DFT results

amorphous SiO2 with 4.1 F per nm², Mo atom (bonded to 4 N) of intact adsorbed Mo(NtBu)2(NMe2)2, coverage 0.69 per nm²; r²SCAN+rVV10 (remark: one small patch, and a learned potential made the glass; the surface is metastable, as it has a lower form); shortest Mo–N bond length: 1.74 Å; longest Mo-N bond distance: 2.22 Å; height above the topmost non-hydrogen atom of the adsorbate-free surface: 1.3 Å